At the PBEsol on r2SCAN+rVV10 geometries level, a freestanding (101)-oriented tetragonal Hf0.5Zr0.5O2 (P42/nmc) thin film with a thickness of 6 cation layers (indexed on a 3.6 × 3.6 × 5.2 Å cell, Hf and Zr in alternate planes, bare, doped with 1 Ge for Hf per 45 Å² cell, dopants in the outermost cation layer) (remark: not checked against measurements) shows a ΔE_sol(Ge) (rutile GeO2 in, monoclinic HfO2 out) of 0.097 eV per Ge and a dopant-induced shift in the vacuum-level step ΔE_vac (dopant side minus far side) of -0.01 eV.
At the PBEsol on r2SCAN+rVV10 geometries level, an isolated slab with 6 metal-atom layers built from bulk ferroelectric Pca21 ZrO2 in the (100) orientation (polar axis c, 1×2 cell, bare, doped with 1 Ge for Zr per 51 Å² cell, dopants in the second cation layer) (remark: not checked against measurements; includes the doped film's leaving its phase) shows a ΔE_sol(Ge) (rutile GeO2 in, monoclinic ZrO2 out) of -0.218 eV per Ge and a dopant-induced shift in the vacuum-level step ΔE_vac (dopant side minus far side) of -0.04 eV.